Calculations on Ba3Lu2O6 (I4/mmm) with PBEsol yield a static dielectric constant κ of 27.6.
With PBEsol, we obtain for CuInSb (P2_1/m) (remark: without LO-TO splitting) a maximum zone-center phonon frequency (no LO-TO splitting) of 194 cm-1.
With PBEsol, we obtain for Ga3AlP2Sb2 (Amm2) an average volume per atom of 24.2 A^3/atom.
Calculations on MoMn2Al (Fm-3m) with AM05 yield a net magnetization of 0.26 μB per atom.
With SCAN, we obtain for Mg4ZnO5 (Immm) (biaxial ε_∥ = -2%, (010) plane) a calculated band-gap energy of 4.28 eV.
With HSE06, we obtain for MgHgSn2As3P (P1) an average volume per atom of 27.2 A^3/atom.
Calculations on Y6MoO12 (R-3) (+4.5% shear strain between [11-20] and [1-100]) with PBEsol yield a static dielectric constant κ of 29.0.
With PBEsol, we obtain for Ca4As2BrI (R-3m) a K_0 of 34 GPa.